Calculated properties

When Al2O3 (corundum, R-3c) is measured, the formation enthalpy is -1675.7 kJ/mol (single crystal, 298.15 K, combustion calorimetry). r²SCAN predicts that Al2O3 in No. 83 has an enthalpy of formation of -3.17 eV atom⁻¹.
r²SCAN predicts that CuMoO4 in No. 63 has an elastic shear modulus of 35 GPa and a modulus of elasticity of 92 GPa.
the learned potential PET-OMat, at its own relaxed structure and not DFT's predicts that NdTi5Sb in No. 160 has a V0 (MLIP-relaxed structure) of 21.49 Å^3/atom, a ML-potential energy of formation for structures optimised with the same potential of -0.278 eV atom⁻¹ and a formation energy with respect to competing phases, with relaxations and energies from the same ML interatomic potential of 59 meV/atom.
r²SCAN gives V2SiO4 in Pnma an enthalpy of formation of -2.57 eV atom⁻¹.
r²SCAN+rVV10 predicts that CuInSn2SiN4 in No. 6 has a volume per atom of 18.1 Å^3/atom.
r²SCAN+DMFT at 600 K with a fixed double counting, paramagnetic gives NiCoSe4 in No. 10 (double counting: fixed, bands: r2scan, kelvin: 600) a band gap of the paramagnetic state from DMFT of 0.0 eV, a max. long-lived local moment mz (DMFT, PM phase) of 0.54 Bohr magnetons and a largest instantaneous local magnetic moment along one axis from DMFT of 1.44 Bohr magnetons.
r²SCAN predicts that RbPd2F6 in No. 227 has an enthalpy of formation of -1.83 eV atom⁻¹.
Measurements on SnO (P4/nmm) find a band gap of 0.7 eV (indirect, optical absorption). r²SCAN+U+rVV10 gives α-SnO in No. 129 a computed energy band gap of 0.00 eV.
r²SCAN gives MgV6S12 in P21/m (remark: the magnetic order is undecided) a maximum local magnetic moment of 1.34 Bohr magnetons, a saturation magnetic polarisation Js of 0.27 T, an absolute DOS spin polarization at EF of 100 % and an E(lowest non-FM order) − E(FM) of 4 meV per magnetic atom.
HSE06+D3 predicts that RuNbO5 in No. 2 has a computed energy band gap of 2.00 eV.
r²SCAN+U gives CoPtGa2O6 in No. 60 (remark: the magnetic order is undecided) a net magnetization of 0.00 μB/atom.
r²SCAN gives Cu2NbO4F in Pnnm a density of 5.05 g/cm3, a signed distance to the hull of all other phases (positive above) of 105 meV/atom and a cohesive energy (E_coh) of 5.14 eV atom⁻¹.
r²SCAN+rVV10 predicts that Y2PtSe4 in No. 11 has a volume per atom of 22.8 Å^3/atom.
r²SCAN+U gives the (21-1) surface of La2CuAlO6 in P21/c an ionization energy of 6.12 eV.
r²SCAN+rVV10 gives Ag2Ge2RuS5 in No. 166 a density of 5.50 g/cm3, a signed distance to the hull of all other phases (positive above) of 215 meV/atom, a cohesive energy (E_coh) of 3.84 eV atom⁻¹ and a density of states at the Fermi level of 0.62 per eV per atom.
r²SCAN+rVV10 gives NiIn2Sb3 in Cmc21 a volume per atom of 29.3 Å^3/atom.
r²SCAN+rVV10 predicts that RaAgSb in No. 194 has an enthalpy of formation of -0.83 eV atom⁻¹.
r²SCAN+rVV10 gives Ba2HfNbTe6 in No. 11 a density of 6.70 g/cm3, a signed distance to the hull of all other phases (positive above) of 60 meV/atom, a cohesive energy (E_coh) of 4.54 eV atom⁻¹ and a density of states at the Fermi level of 0.21 per eV per atom.
In the lab, FeAlO3 (orthorhombic, Pna21) shows a saturation moment per atom of 0.08 μB (powder, approximate, spontaneous magnetization per Fe). r²SCAN predicts that FeAlO3 in R3c has a net magnetization of 0.00 μB/atom.
r²SCAN predicts that In3C2F in No. 139 has a density of 5.34 g/cm3, a signed distance to the hull of all other phases (positive above) of 312 meV/atom, a cohesive energy (E_coh) of 4.20 eV atom⁻¹ and a density of states at the Fermi level of 0.25 per eV per atom.
r²SCAN+rVV10 predicts that ZrV2S5 in No. 12 has a maximum local magnetic moment of 1.74 Bohr magnetons, a saturation magnetic polarisation Js of 0.00 T and an E(lowest non-FM order) − E(FM) of -17 meV per magnetic atom.
HSE06 predicts that CsScO2 in No. 64 has a volume per atom of 22.6 Å^3/atom.
r²SCAN+D4 gives the (0 1 -1) face of La4SbO4I in No. 2 an ionization energy of 3.36 eV.
r²SCAN+U predicts that NaTlRhMo2O3(PO4)3 in No. 11 has a maximum local magnetic moment of 0.44 Bohr magnetons, a saturation magnetic polarisation Js of 0.00 T and an E(lowest non-FM order) − E(FM) of -69 meV per magnetic atom.
r²SCAN gives Nd2Zr3N3 in No. 12 an enthalpy of formation of -1.40 eV atom⁻¹.
r²SCAN+rVV10 predicts that CdGaTeI3 in Cm has a density of 5.11 g/cm3, a signed distance to the hull of all other phases (positive above) of 59 meV/atom and a cohesive energy (E_coh) of 2.41 eV atom⁻¹.
r²SCAN+U+rVV10 predicts that NaFeBr4 in No. 19 has a net magnetization of 0.00 μB/atom.
r²SCAN+DMFT at 600 K gives BiRu2O7 in No. 24 a DMFT magnetic-ion character of the band-edge states (lesser of the two edge values, 0 if there is no gap or a broad band defines it) of 0.00 %.
BEEF-vdW gives Pd2SnRuTe6 in P2/m (compare: mixture) a DFT formation energy E_form (BEEF-vdW) of -0.272 eV atom⁻¹, a BEEF-vdW ensemble spread in E_form of 0.075 eV atom⁻¹, an uncertainty in the energy above the competing-phase mixture of 5 meV/atom and a proportion of ensemble members predicting it to be more stable than the competing-phase mixture of 0.00 %.
PBEsol+DMFT at 600 K, paramagnetic gives ZnCo3N4 in P-43m (double counting: following, bands: pbesol, kelvin: 600) a band gap of the paramagnetic state from DMFT of 0.0 eV, a correlation-induced mass enhancement calculated with DMFT of 1.50, a Sommerfeld coefficient γ per formula unit from DMFT of 32.4 mJ/(mol K²), a max. long-lived local moment mz (DMFT, PM phase) of 0.50 Bohr magnetons and a largest instantaneous local magnetic moment along one axis from DMFT of 1.73 Bohr magnetons.
a test of r²SCAN+U's magnetic order (no splitting calculated) gives NiMoO3 in No. 161 (remark: not an altermagnet) an average altermagnetic spin splitting (HSE06) of 0.000 eV.
r²SCAN+rVV10 predicts that Ti2SeS2 in No. 11 has a volume per atom of 18.3 Å^3/atom.